Simulation summary

Calculations on trigonal ordered Ga0.5Al0.5N (P3m1) (+0.5% biaxial strain in the (0001) plane) with HSE06@PBE yield a theoretical band gap of 4.1 eV.
With DFT-r2SCAN, we obtain for tetragonal W2MoC3Si3 (I4mm) a crystal density of 9.383 g/cm3, a mean nearest-neighbour (NN) spacing of 2.002 Å, an a of 3.087 Å, a c-axis length of 21.69 Å and a ⟨d⟩ from the C site to its 10 NNs of 2.535 Å.
Calculations on cubic MgZnAl4O8 (F-43m) (+2.25% biaxial strain in the (001) plane) with DFT-PBE yield an electron effective mass of 0.34 m0.
Calculations on Mo7CrN8 (Cm) with DFT-PBE yield a shortest bond length from Cr to its first coordination sphere of 2.044 Å and a distance from chromium to the furthest atom in its first coordination sphere of 2.218 Å.
With DFT (LDA), we obtain for monoclinic CoNiGeSi (Pm) (+2% biaxial strain in the (001) plane) a volume of 12 A^3/atom.
Calculations on hexagonal Co2OS (P-6m2) (at 5 GPa) with PW91 (remark: doubtful) yield an average DOS within approximately ±0.2 eV of the Fermi level of 0.550 states/eV per atom.
With DFT-PBEsol, we obtain for triclinic Y6NiI10 (P-1) (+1.5% uniaxial strain along [001], other dimensions held) a strain energy per atom of 1.056 meV/atom and a uniaxial stress (tension positive) of 0.638 GPa.
With DFT-PBEsol, we obtain for orthorhombic TaPtAl2 (Pmc21) a volume of 16 A^3/atom.
Calculations on RuRhNiAl (F-43m) with DFT-PBE yield an average DOS within approximately ±0.2 eV of the Fermi level of 0.998 states/eV per atom, a ⟨v_F⟩ of 2.449 10⁵ m/s, a spin polarisation of the electronic states near the Fermi level of 16.79 % and a maximum atom-resolved spin moment of 0.766 Bohr magnetons.
Calculations on Pb2SbNbO6 (Amm2) (+1.2% biaxial strain in the (001) plane) with DFT-PBEsol yield an a of 8.182 Å, a lattice parameter b of 6.187 Å, a c-axis length of 6.165 Å, a crystal density of 7.716 g/cm3, a mean nearest-neighbour (NN) spacing of 2.064 Å and a shortest bond length from Nb to its first coordination sphere of 1.849 Å.
With GFN1-xTB (tight binding), we obtain for rhombohedral C (R-3m) (+0.5% uniaxial strain along [1-100]) a strain energy per atom of 0.710 meV/atom and a uniaxial stress (tension positive) of 5.220 GPa.
Calculations on rhombohedral ZnTiCO (R3m) (+0.5% biaxial strain in the (10-10) plane) with DFT-PBE yield a lowest q = 0 optical phonon frequency ν_opt (minus sign if imaginary) of 134.3 1/cm.